Calculated properties

1. amorphous In-Ga-Zn oxide (In:Ga:Zn = 1:3:6), O atom (bonded to 2 Ga and 2 Zn; 2.83 Å from the defect) at interstitial H (charge -1; as H on metal; nearest metals Zn at 1.7 Å, Ga at 1.9 Å, Zn at 2.1 Å, Ga at 2.4 Å and Zn at 2.9 Å): r²SCAN (remark: such values missed their lab check; a learned potential made the glass; usually not the lowest form at this charge) quadrupole coupling C_Q of ¹⁷O -3.65 MHz, field-gradient asymmetry η 0.72
2. amorphous In-Ga-Zn-O (In:Ga:Zn = 5:1:6), O atom (bonded to 3 In and 1 Zn at 2.15 to 2.33 Å), melt-quench model no. 5, without defects: r²SCAN (remark: such values missed their lab check; a learned potential made the glass) quadrupole coupling C_Q of ¹⁷O 3.52 MHz, field-gradient asymmetry η 0.13
3. amorphous In-Ga-Zn-O (In:Ga:Zn = 3:2:1), O atom (bonded to 1 Ga and 2 Zn; to 1 In, 1 Ga and 2 Zn without the defect; 2.71 Å from the defect) at interstitial H (charge -1; as H on metal; nearest metals In at 1.8 Å, Zn at 2.1 Å, Ga at 2.7 Å, Zn at 3.1 Å and Ga at 3.5 Å): HSE06 on r2SCAN geometries (remark: such values missed their lab check; a learned potential made the glass; usually not the lowest form at this charge) quadrupole coupling C_Q of ¹⁷O 4.89 MHz
4. a-In-Ga-O (cation ratio In:Ga = 2:1), O atom (bonded to 3 In and 1 Ga; 3.58 Å from the defect) at interstitial H (charge -1; as a hydroxyl; nearest metals Ga at 2.3 Å, In at 2.4 Å, In at 2.5 Å, In at 2.7 Å and In at 2.8 Å): r²SCAN (remark: such values missed their lab check; a learned potential made the glass; it may ionize in a larger cell; metals trap two of the electrons, and in HSE06 such forms are almost never as stable as charge +1) quadrupole coupling C_Q of ¹⁷O 2.96 MHz, field-gradient asymmetry η 0.55
5. amorphous In-Ga-Zn-O (In:Ga:Zn = 10:1:1), O atom (bonded to 3 In; 3.98 Å from the defect) at an O vacancy holding one H (charge +1; as H on metal; the missing O was bonded to 3 In and 1 Zn; nearest metals In at 2.2 Å, In at 2.3 Å, Zn at 2.7 Å, In at 2.7 Å and Zn at 3.6 Å): HSE06 on r2SCAN geometries (remark: such values missed their lab check; a learned potential made the glass) quadrupole coupling C_Q of ¹⁷O 4.93 MHz
6. amorphous Ga-Zn oxide (Ga:Zn = 1:2), O atom (bonded to 1 Ga and 2 Zn; 2.69 Å from the defect) at an O vacancy (charge 0; the missing O was bonded to 1 Ga and 3 Zn; nearest metals Zn at 1.4 Å, Ga at 1.7 Å, Zn at 1.9 Å, Zn at 2.4 Å and Zn at 3.4 Å): r²SCAN (remark: such values missed their lab check; a learned potential made the glass) quadrupole coupling C_Q of ¹⁷O 4.11 MHz, field-gradient asymmetry η 0.42
7. a-In-Zn-O (cation ratio In:Zn = 1:1), O atom (bonded to 3 In and 1 Zn; 2.95 Å from the defect) at interstitial H (charge -1; as H on metal; nearest metals Zn at 1.6 Å, In at 2.0 Å, In at 2.7 Å, Zn at 2.7 Å and Zn at 2.8 Å): LAK on r2SCAN geometries (remark: such values missed their lab check; a learned potential made the glass; usually not the lowest form at this charge; includes a lasting rearrangement of the glass) quadrupole coupling C_Q of ¹⁷O -2.20 MHz
8. amorphous In-Ga-Zn-O (In:Ga:Zn = 4:2:3), O atom (bonded to 2 In and 1 Ga; 3.72 Å from the defect) at an O vacancy holding one H (charge -1; as H on metal; the missing O was bonded to 3 In and 1 Zn; nearest metals In at 2.0 Å, In at 2.0 Å, Zn at 2.3 Å, In at 2.7 Å and Zn at 3.2 Å): r²SCAN (remark: such values missed their lab check; a learned potential made the glass; it may ionize in a larger cell; metals trap two of the electrons, and in HSE06 such forms are almost never as stable as charge +1) quadrupole coupling C_Q of ¹⁷O 5.11 MHz, field-gradient asymmetry η 0.13
9. amorphous Ga-Zn oxide (Ga:Zn = 1:1), O atom (bonded to 1 Ga and 2 Zn; 3.42 Å from the defect) at interstitial H (charge -1; as H on metal; nearest metals Zn at 1.6 Å, Zn at 1.7 Å, Ga at 3.2 Å, Ga at 3.2 Å and Ga at 3.5 Å): r²SCAN (remark: such values missed their lab check; a learned potential made the glass; usually not the lowest form at this charge; includes a lasting rearrangement of the glass) quadrupole coupling C_Q of ¹⁷O 5.85 MHz, field-gradient asymmetry η 0.16
10. a-Ga-Zn-O (cation ratio Ga:Zn = 1:5), O atom (bonded to 3 Zn; to 4 Zn without the defect; 3.49 Å from the defect) at interstitial H (charge +1; as a hydroxyl; nearest metals Zn at 2.4 Å, Zn at 2.5 Å, Zn at 2.5 Å, Zn at 2.6 Å and Zn at 2.6 Å): HSE06 on r2SCAN geometries (remark: such values missed their lab check; a learned potential made the glass) quadrupole coupling C_Q of ¹⁷O 4.35 MHz
11. a-In-Ga-O (cation ratio In:Ga = 3:1), O atom (bonded to 3 In; 3.97 Å from the defect) at an O vacancy holding one H (charge -1; as H on metal; the missing O was bonded to 3 In and 1 Ga; nearest metals In at 1.9 Å, In at 2.0 Å, Ga at 2.1 Å, In at 2.7 Å and Ga at 3.7 Å): HSE06 on r2SCAN geometries (remark: such values missed their lab check; a learned potential made the glass; it may ionize in a larger cell; metals trap two of the electrons, and in HSE06 such forms are almost never as stable as charge +1) quadrupole coupling C_Q of ¹⁷O 5.09 MHz
12. a-In-Zn-O (cation ratio In:Zn = 2:1), O atom (bonded to 3 In at 2.08 to 2.18 Å), melt-quench model no. 8, without defects: HSE06 on r2SCAN geometries (remark: such values missed their lab check; a learned potential made the glass) quadrupole coupling C_Q of ¹⁷O 3.35 MHz
13. amorphous Ga-Zn oxide (Ga:Zn = 2:1), O atom (bonded to 3 Ga and 1 Zn at 1.88 to 2.28 Å), defect-free, quenched sample 5: r²SCAN (remark: such values missed their lab check; a learned potential made the glass) quadrupole coupling C_Q of ¹⁷O -3.44 MHz, field-gradient asymmetry η 0.71
14. a-In-Ga-O (cation ratio In:Ga = 1:1), O atom (bonded to 1 In and 3 Ga at 1.89 to 2.43 Å), melt-quench model no. 5, without defects: HSE06 on r2SCAN geometries (remark: such values missed their lab check; a learned potential made the glass) quadrupole coupling C_Q of ¹⁷O -2.68 MHz
15. a-Ga-Zn-O (cation ratio Ga:Zn = 5:1), O atom (bonded to 3 Ga and 1 Zn; 3.06 Å from the defect) at an O vacancy with one H 3.9 Å away (charge -1; as H on metal; the missing O was bonded to 2 Ga and 2 Zn; the metals nearest to the vacant site are Ga at 1.4 Å, Ga at 1.7 Å, Ga at 2.1 Å, Ga at 3.0 Å and Ga at 3.6 Å): LAK on r2SCAN geometries (remark: such values missed their lab check; a learned potential made the glass; metals trap two of the electrons) quadrupole coupling C_Q of ¹⁷O -1.88 MHz
16. amorphous In-Ga-Zn-O (In:Ga:Zn = 2:3:1), O atom (bonded to 2 In and 1 Ga; 2.93 Å from the defect) at an O vacancy with one H 3.0 Å away (charge -1; as H on metal; the missing O was bonded to 2 Ga and 1 Zn; the metals nearest to the vacant site are Zn at 1.8 Å, In at 2.0 Å, In at 2.5 Å, Ga at 3.3 Å and Ga at 3.5 Å): r²SCAN (remark: such values missed their lab check; a learned potential made the glass; metals trap two of the electrons, and in HSE06 such forms are almost never as stable as charge +1; includes a lasting rearrangement of the glass) quadrupole coupling C_Q of ¹⁷O 4.50 MHz, field-gradient asymmetry η 0.52